Calculated properties

HSE06 hybrid DFT run on tetragonal NaTaO3 finished: calculated smallest direct gap = 4.16 eV, ρ_calc = 7.03 g/cm3, energy relative to competing phases = 6 meV per atom; vs experiment: NaTaO3 (Pnma): density 7.127 g/cm³ (single crystal); NaTaO3 (perovskite, Pnma): band gap 4.0 eV (approximate)
r2SCAN+rVV10 run on chalcopyrite CdSnP2 finished: ρ_calc = 4.82 g/cm3, energy relative to competing phases = -31 meV per atom, atomization energy per atom = 3.14 eV per atom; vs experiment: density 4.86 g/cm³ (chalcopyrite, from lattice constants)